DFT results

According to GGA-PBEsol, neutral zinc on the platinum site (Zn_Pt) (7-fold site) in Ba3Pt4Zn7 (space group P-1, #2) (28-atom cell) has a density of states N(E) averaged over approximately EF ± 0.4 eV of 0.450 states/eV per atom. At the GGA-PBEsol level, a neutral Se vacancy in Sc2SeS (space group P63/mmc) (32-atom cell) (remark: doubtful: the average over energy may be far from the value at the Fermi level itself, and can even change the other way) shows a density of states N(E) averaged over approximately EF ± 0.4 eV of 0.424 states/eV per atom. According to HSEsol, neutral hafnium on the titanium site (Hf_Ti) (site 1 of 4) in ordered Hf0.5Ti4.5Ge3 (space group P312, #149) (32-atom cell) has a density of states N(E) averaged over approximately EF ± 0.4 eV of 0.438 states/eV per atom. At the v2-sregTM level, Ti2Al5 (space group I4/mmm, #139) shows a density of states N(E) averaged over approximately EF ± 0.4 eV of 0.688 states/eV per atom. At the OFR2 level, a bismuth-on-niobium substitution (Bi_Nb) in D022 NbAl3 (1 in 9) shows a density of states N(E) averaged over approximately EF ± 0.4 eV of 0.313 states/eV per atom. At the r²SCAN level, an oxygen-on-nitrogen substitution (O_N) in Ti4N2AsSb (space group P-6m2, #187) (1 in 8) shows a density of states N(E) averaged over approximately EF ± 0.4 eV of 0.484 states/eV per atom. At the LDA level, a neutral Cr-on-Nb antisite in Nb2Cr3Si (space group R-3m) (24-atom cell) shows a density of states N(E) averaged over approximately EF ± 0.4 eV of 0.771 states/eV per atom, a total spin magnetic moment of the cell of 0.001 μ_B and a maximum site-projected spin moment of 0.000 μ_B. At the r²SCAN level, an arsenic-on-tin substitution (As_Sn) in Pd9CuSn2 (space group P4/mmm, #123) (1 in 4) shows a density of states N(E) averaged over approximately EF ± 0.4 eV of 0.758 states/eV per atom. At the r²SCAN level, Cu4In5Sn3 (space group I-42m, #121) shows a density of states N(E) averaged over approximately EF ± 0.4 eV of 0.324 states/eV per atom. According to GGA-PBEsol, a nickel-on-platinum substitution (Ni_Pt) in LaPtPdIn (space group P-6m2, #187) (1 in 8) has a density of states N(E) averaged over approximately EF ± 0.4 eV of 0.495 states/eV per atom. According to LDA, BaZrP2 (space group C2/m) has a density of states N(E) averaged over approximately EF ± 0.4 eV of 0.240 states/eV per atom. According to GGA-PBEsol, In4GeS3 (space group I4/mmm) (remark: doubtful) has a density of states N(E) averaged over approximately EF ± 0.4 eV of 0.253 states/eV per atom. At the HSE06 level, SrAuSbSe3 (space group P21/m, #11) shows a density of states N(E) averaged over approximately EF ± 0.4 eV of 0.069 states/eV per atom. At the HSE06 level, Ta4WCr (space group P4/mmm, #123) shows a density of states N(E) averaged over approximately EF ± 0.4 eV of 0.852 states/eV per atom. At the HSE06 level, a lutetium-on-yttrium substitution (Lu_Y) (11-fold site) in Y6GaBi2 (space group P31m, #157) (1 in 18) shows a density of states N(E) averaged over approximately EF ± 0.4 eV of 0.987 states/eV per atom. According to HSE06, a neutral Sr vacancy (site 1 of 2) in Sr2NiGe (space group R3m) (28-atom cell) has a density of states N(E) averaged over approximately EF ± 0.4 eV of 0.634 states/eV per atom. At the GGA-PBEsol level, a bismuth-on-niobium substitution (Bi_Nb) in NbSe4 (space group C2/c, #15) (1 in 6) shows a density of states N(E) averaged over approximately EF ± 0.4 eV of 0.281 states/eV per atom. At the rev-vdW-DF2 level, a hafnium-on-zirconium substitution (Hf_Zr) in ZrAl3 (space group C2/m, #12) (1 in 8) shows a density of states N(E) averaged over approximately EF ± 0.4 eV of 0.261 states/eV per atom. According to r²SCAN, Na substituting for Cu (site 2 of 2) in Cu3AsSe4 (space group I-42m) (1 in 15) has a density of states N(E) averaged over approximately EF ± 0.4 eV of 0.348 states/eV per atom. At the HSE06 level, V2Ru3Ir3 (space group P-6m2) shows a density of states N(E) averaged over approximately EF ± 0.4 eV of 0.771 states/eV per atom. At the HSEsol level, Mg6LaCu2 (space group P4/mmm, #123) shows a density of states N(E) averaged over approximately EF ± 0.4 eV of 0.454 states/eV per atom. At the GGA-PBEsol level, AuCuAg2 (space group P4/mmm, #123) shows a density of states N(E) averaged over approximately EF ± 0.4 eV of 0.276 states/eV per atom. At the HSE06 level, a tin-on-gallium substitution (Sn_Ga) (site 3 of 3) in Y4ZnGa3 (space group Pmm2, #25) (1 in 12) shows a density of states N(E) averaged over approximately EF ± 0.4 eV of 0.632 states/eV per atom. At the optB88-vdW level, NbNi2Al (space group P4/mmm, #123) shows a density of states N(E) averaged over approximately EF ± 0.4 eV of 0.693 states/eV per atom.